DFT results

Formula & Symmetry & System & Method & Remark & Result \\
\hline
Tb$_{3}$NS$_{3}$ & No. 62 & at 600 kelvin & r²SCAN & - & 50% quantile of the κ$_{L}$-weighted phonon frequency distribution for a 100 nm grain size 54 cm⁻¹; 90% quantile of the κ$_{L}$-weighted phonon frequency distribution for a 100 nm grain size 231 cm⁻¹ \\
orthorhombic Pb$_{2}$Sb$_{2}$O$_{7}$ & No. 46 & at 600 kelvin & r²SCAN & - & κ$_{ph}$ 1.2 W/(m K); lattice thermal conductivity κ$_{pure}$ of isotopically pure material 1.2 W/(m K); lattice thermal conductivity at a grain size of 100 nm 1.2 W/(m K); phononic thermal diffusivity 0.44 mm²/s; volumetric specific heat at constant volume 2.75 MJ/(m³ K); C$_{v}$-weighted anharmonic phonon linewidth as % of frequency 7.1 \\
WO$_{3}$ & No. 62 & - & r2SCAN + spin-orbit coupling & The undoped crystal's own electrons and holes change the coefficient by 10 μV/K or more up to 10¹⁹ per cm³ at 900 K, and the second set's often at heavier doping and lower temperature too. Those values hang on the gap, and on giving electrons and holes the same relaxation time. r2SCAN usually makes a gap too narrow. HSE06 gives these bands a gap of 1.95 eV & Seebeck coefficient along a at zero doping and T = 900 K -597 μV/K; undoped b-axis Seebeck coefficient at 900 K -646 μV/K; Seebeck tensor component S$_{cc}$ at 900 K without doping -592 μV/K \\
SrNb$_{4}$O$_{11}$ & No. 182 & conduction electrons & HSE06 + spin-orbit coupling & - & thermopower S with 1e+18 carriers/cm³ at 900 K -812 μV/K; thermopower S with 1e+19 carriers/cm³ at 900 K -613 μV/K; thermopower S with 1e+20 carriers/cm³ at 900 K -415 μV/K; thermopower S with 1e+21 carriers/cm³ at 900 K -218 μV/K \\
Ca$_{2}$CuO$_{2}$Br$_{2}$ & No. 139 & - & r2SCAN+rVV10 & - & mean on-site force constant Φ$_{ii}$ of Ca 94 N/m; mean on-site force constant Φ$_{ii}$ of Cu 248 N/m; mean on-site force constant Φ$_{ii}$ of O 161 N/m; mean on-site force constant Φ$_{ii}$ of Br 53 N/m \\
Pb3V2O8 & P21/c & - & HSE & - & ion-clamped dielectric constant 4.72; index of refraction (n) 2.17; birefringence Δn 0.099; below-bandgap Fresnel reflectance 0.137; optical polarizability 26.7 Å³ per formula unit \\
YbMoO$_{4}$Cl & No. 2 & - & r²SCAN & - & energy above hull (E$_{hull}$) 0.0 meV atom⁻¹; E$_{coh}$ per atom 5.46 eV per atom; theoretical density 5.17 g/cm3; E$_{form}$ (SOC) -2.573 eV per atom \\
full-Heusler Ru$_{2}$TiSn & - & - & r²SCAN & - & mean on-site force constant Φ$_{ii}$ of Ru 220 N/m; mean on-site force constant Φ$_{ii}$ of Ti 158 N/m; mean on-site force constant Φ$_{ii}$ of Sn 235 N/m \\
PbMgF$_{6}$ & No. 148 & p-type transport & r2SCAN + spin-orbit coupling & The holes are so heavy that they may hop rather than move in bands, which the calculation assumes & peak relaxation-time-normalized power factor at 300 K 18 ×10¹⁰ W/(m K² s); peak relaxation-time-normalized power factor at 600 K 14 ×10¹⁰ W/(m K² s); peak relaxation-time-normalized power factor at 900 K 13 ×10¹⁰ W/(m K² s) \\
KSrAsO$_{4}$·8H$_{2}$O & No. 109 & - & r²SCAN & - & ε(0) 5.0 \\
AgGa$_{5}$Te$_{8}$ & No. 5 & p-type transport & HSE06 + spin-orbit coupling & - & thermopower S with 1e+18 carriers/cm³ at 900 K 17 μV/K; thermopower S with 1e+19 carriers/cm³ at 900 K 399 μV/K; thermopower S with 1e+20 carriers/cm³ at 900 K 240 μV/K; thermopower S with 1e+21 carriers/cm³ at 900 K 78 μV/K \\
AgBSe$_{2}$ & No. 2 & - & r2SCAN + spin-orbit coupling & The undoped crystal's own electrons and holes change the coefficient by 10 μV/K or more up to 10¹⁸ per cm³ at 900 K, and the second set's often at heavier doping and lower temperature too. Those values hang on the gap, and on giving electrons and holes the same relaxation time. r2SCAN usually makes a gap too narrow. HSE06 gives these bands a gap of 1.67 eV & relaxation-time-normalized electrical conductivity of the undoped crystal at 600 K 9.8e-05 ×10¹⁸ per Ω m s; relaxation-time-normalized electrical conductivity of the undoped crystal at 900 K 0.0071 ×10¹⁸ per Ω m s \\